Calculations on the reaction Ir(acac)* → Ir(CH3C(O)CC(CH3)O)* + H* on Ir(111) (acac: acetylacetonate) with r²SCAN+rVV10//rev-vdW-DF2 (remark: the same calculation in rev-vdW-DF2 missed its lab check) yield a barrier height from the adsorbed reactant to the transition state of 0.91 eV. With B2GP-PLYP-D3(BJ)//ωB97X-D3(BJ), we obtain for the gas-phase dissociative electron attachment e⁻ + Cu(nacnac)(PH3) → Cu(PH3) + nacnac⁻ (nacnac: N,N'-dimethyl-2,4-pentanediiminato) (remark: not checked against measurements) a thermochemical reaction threshold ΔE(0 K) of 2.72 eV. Calculations on Al(CH₃)₂F on Rh(111) with optB88-vdW//rev-vdW-DF2 (remark: the same calculation in rev-vdW-DF2 missed its lab check on binding energies; some starts fell apart, so it may be short-lived) yield an adsorption free energy in the harmonic approximation at 200 °C and 10 Pa of -0.54 eV, an adsorption free energy in the harmonic approximation at 300 °C and 10 Pa of -0.27 eV and an adsorption free energy in the harmonic approximation at 400 °C and 10 Pa of -0.01 eV. Calculations on the reaction [C4H9O3P]H* + MoO2Cl2 → [C4H9O3P]MoO2Cl* + HCl at a full inhibitor layer of butylphosphonic acid (bound by BuPO3H2 + H* → PC4H10O3* + H2; 5.1 per nm²) on Si(100) (2×1) reconstructed surface with every dimer atom capped by one H (cell footprint 1.18 nm²) with HSE06-D3(BJ)//r²SCAN+rVV10 (remark: not checked against measurements; from a constrained structure, not a true saddle; the products lie above the transition state) yield a transition-state energy relative to the separated reactants of 1.03 eV. With CCSD(T)//ωB97X-D3(BJ), we obtain for the reaction B₂Cl₄(g) + e⁻ → BCl₂⁺(g) + BCl₂(g) + 2e⁻ (parent molecule: diboron tetrachloride) (remark: not checked against measurements) a thermochemical reaction threshold ΔE(0 K) of 11.65 eV. With collision-limit rate theory on ωB97M-V//ωB97X-D3(BJ), we obtain for the bimolecular gas-phase exchange Ti(CH₃)Cl₃ + Al(CH₃)₃ → Ti(CH₃)₂Cl₂ + Al(CH₃)₂Cl (remark: not checked against measurements; no saddle was found, and the real rate may be far lower; a second search found a slower path, over a saddle) an upper-bound log₁₀[k_∞(100 °C)/(cm³ molec⁻¹ s⁻¹)] of -9.5, an upper-bound log₁₀[k_∞(200 °C)/(cm³ molec⁻¹ s⁻¹)] of -9.5, an upper-bound log₁₀[k_∞(300 °C)/(cm³ molec⁻¹ s⁻¹)] of -9.4 and an upper-bound log₁₀[k_∞(400 °C)/(cm³ molec⁻¹ s⁻¹)] of -9.4. With rev-vdW-DF2//r²SCAN+rVV10, we obtain for tricarbonyl(trimethylenemethane)ruthenium adsorbed on a full inhibitor layer of butanal (bound by butanal + H* → C4H9O*; 3.0 per nm²), less one molecule per cell, on hydroxylated monoclinic ZrO₂(1̄11) with 4.5 bridging OH nm⁻² (cell footprint 1.33 nm²) (remark: not checked against measurements) an E_ads of the molecule (negative = bound) of -0.78 eV. With r²SCAN+rVV10, we obtain for bis(ethylbenzene)molybdenum adsorbed on TiN(100) (clean surface) (cell footprint 1.16 nm²) an adsorption-induced dipole moment per cell, positive if its positive end points away from the surface of 0.24 e Å, a work-function shift on adsorption of -0.40 eV, a zero-point energy correction to the adsorption energy of -0.01 eV and a harmonic entropy change of adsorption, ΔS_ads(250 °C, 1 bar) of -193 J/(mol K). With DFT (LDA), we obtain for monoclinic P21/c ZrO₂ doped with 6.25% Ge on the cation sites (-1% biaxial strain relative to the polar phase's (111) plane, lowest-energy orientation for this phase, one Zr₃₀Ge₂O₆₄ SQS cell) (remark: not checked against measurements; the monoclinic phase is strongly distorted) a mean static dielectric constant at fixed strain of 23.9, a static permittivity normal to the film at fixed strain, with its long axis at about 55° to the film's normal, its twofold axis at about 55° to the film's normal and the normal within its acute angle of 23.0, an average high-frequency dielectric constant ε_∞ of 5.27, a minimum principal static dielectric constant (clamped, constant strain) of 17.4, an intermediate principal value of the clamped static dielectric tensor of 23.6 and a largest principal static relative permittivity ε^S of 30.7. With HSE06 on r²SCAN+rVV10 geometries, we obtain for zb-AlN:Cr with Cr on 25% of cation sites (σ = 0, single SQS configuration, Al₃₆Cr₁₂N₄₈) (remark: not checked against measurements; an electronic state is unsure) a valence band offset relative to the wurtzite phase (anion-aligned) of 0.19 eV and a conduction band edge position relative to the wurtzite conduction band edge, aligned at the anions of 0.11 eV. With rev-vdW-DF2, we obtain for solid Zr(C5H5)2(CH3Se)2 (CH3Se has SMILES C[Se-]) (molecular crystal, space group P41212, 4 formula units per primitive cell, hypothetical packing copied from the Hf analogue) a density of 2.054 g/cm^3, a lattice constant a of 9.526 Å and a lattice constant c of 14.588 Å. With r²SCAN on r²SCAN+rVV10 geometries, we obtain for a surface O atom (bonded to 2 Al, and to Zr of the adsorbate; level with the adsorbate-free surface's top heavy atom; one of 2 alike) beside the adsorbed product of the step O-H* + O-Zr(NMe2)3* → (O)2Zr(NMe2)2* + HNMe2 (earlier: Zr(NMe2)4 binds at O-H and loses NMe2 as HNMe2) on hydroxylated α-Al₂O₃(0001) (15.3 bridging OH/nm²) (adsorbate coverage of 0.73 per nm²) (remark: the product may have lower forms) a ground-state q_Bader(O) of -1.45 e, a Q_Bader of O (final state, incl. core-hole charge) of -0.86 e and a range of initial-state O 1s core-level shifts among like atoms (max − min) of 0.19 eV.